{"formula": "Sn2FeMn3F12", "sg": "C2", "xc": "MACE-MPA-0 (machine-learned potential)", "highest zone-centre vibration of the computed cell [cm⁻¹]": 360.4}
{"formula": "ordered CuI0.75Cl0.25", "sg": "P-43m", "xc": "PBEsol", "highest zone-centre vibration of the computed cell [cm⁻¹]": 198.6, "energy of mixing from CuI and CuCl in the F-43m structure [meV/atom]": 21.81}
{"formula": "Ag3KF6", "sg": "Cmmm", "xc": "PET-MAD-S 1.6 (machine-learned potential)", "highest zone-centre vibration of the computed cell [cm⁻¹]": 455.1}
{"formula": "SnPb4Se2STe2", "sg": "Amm2", "xc": "MACE-MPA-0 (machine-learned potential)", "highest zone-centre vibration of the computed cell [cm⁻¹]": 221.1}
{"formula": "SrCa3FePtO8", "sg": "Amm2", "xc": "CHGNet 0.3.0 (machine-learned potential)", "highest zone-centre vibration of the computed cell [cm⁻¹]": 684.4}
{"formula": "NiCo3Pd2Fe2Mn4", "sg": "I4mm", "xc": "SevenNet-l3i5 (machine-learned potential)", "remark": "doubtful: it relaxed to a cell whose proportions differ from the given one's by over 8%", "highest zone-centre vibration of the computed cell [cm⁻¹]": 380.5, "energy of mixing from Mn2FePdNi2 and Mn2FePdCo2 in the P4mm structure [meV/atom]": 9.723}
{"formula": "ordered MgSn0.5Ge0.5O3", "sg": "C2/m", "xc": "SevenNet-0 (machine-learned potential)", "highest zone-centre vibration of the computed cell [cm⁻¹]": 667.1}
{"formula": "MgSr3C8", "sg": "Cm", "xc": "PET-OMat-S (machine-learned potential)", "highest zone-centre vibration of the computed cell [cm⁻¹]": 1887}
{"formula": "ordered BaPbHf0.5Zr1.5O6", "sg": "P-4m2", "xc": "PBEsol", "highest zone-centre vibration of the computed cell [cm⁻¹]": 819.4}
{"formula": "ordered Ba0.5Ca0.5Al2O4", "sg": "Pm", "xc": "rigid-ion Morse (force field)", "highest zone-centre vibration of the computed cell [cm⁻¹]": 825.6, "energy of mixing from CaAl2O4 and BaAl2O4 in the P21/m structure [meV/atom]": 35.55}
{"formula": "Pd2Ni2ZrHf2As4", "sg": "Fmm2", "xc": "PBEsol", "highest zone-centre vibration of the computed cell [cm⁻¹]": 256.4, "energy of mixing from Hf2ZrNi4As4 and Hf2ZrPd4As4 in the I-42m structure [meV/atom]": 9.154}
{"formula": "Tl3Rb6As2P", "sg": "C2", "xc": "MACE-MPA-0+D3(BJ) (machine-learned potential)", "highest zone-centre vibration of the computed cell [cm⁻¹]": 209.9, "energy of mixing from Rb2TlAs and Rb2TlP in the Amm2 structure [meV/atom]": 1.197}